r2SCANh predicts that LiCd2AlO4 (I-4) has a calculated direct gap Eg^dir of 2.93 eV, a crystal density of 5.29 g/cm3 and an energy relative to competing phases of 78 meV per atom. DFT (r2SCAN) predicts that SmCd3 (I4/mmm) has a crystal density of 8.43 g/cm3, an energy relative to competing phases of 56 meV per atom and a total DOS at the Fermi energy of 0.53 per eV per atom. DFT (r2SCAN) predicts that Te4O11F2 (C2/c) has a magnetic moment per atom of 0.00 Bohr magnetons per atom. DFT (r2SCAN) predicts that AlSiCN (P3m1) has a magnetic moment per atom of 0.00 Bohr magnetons per atom. DFT (r2SCAN) predicts that LaTiSbO6 (P312) has a G of 57 GPa and an E-modulus of 150 GPa. DFT (r2SCAN) gives Ca2BiVO6 (Cmc2_1) a calculated energy gap of 3.25 eV. DFT (r2SCAN) gives Ba2LuWO6 (Fm-3m) a magnetic moment per atom of 0.10 Bohr magnetons per atom. r2SCAN+U predicts that Ba4MnNbO9 (P2) has an average volume per atom of 16.3 Å^3/atom. r2SCAN+rVV10 predicts that Rb3YCl6 (P42/m) has a calculated energy gap of 5.56 eV. r2SCAN+rVV10 predicts that BaSrMnO3(OH) (P2_1) has a calculated energy gap of 0.82 eV. DFT (r2SCAN) predicts that MnCrS2 (R3m) has an average volume per atom of 20.8 Å^3/atom. hybrid DFT (HSE06) predicts that AgCu2TaSe4 (P-42m) has a calculated direct gap Eg^dir of 2.98 eV.